Crystal & Symmetry & System & Method & Remark & Principal ¹⁷⁷Hf hyperfine value (smallest in size) [MHz] & Principal ¹⁷⁷Hf hyperfine value (middle in size) [MHz] & Principal ¹⁷⁷Hf hyperfine value (largest in size) [MHz] \\
\hline
monoclinic HfO2 & P21/c, No. 14 & complex formed by a lanthanum-for-hafnium substitution and a tantalum-for-hafnium substitution, charge -1, spin 1/2, about C1 symmetry, nucleus: Hf with 7 O at 2.04 to 2.24 Å, 3.5 Å from the atom with the most spin & HSE & hardly checked against measurements for such a metal; the isotropic part lacks core polarization & 5.36 & 5.93 & 6.19 \\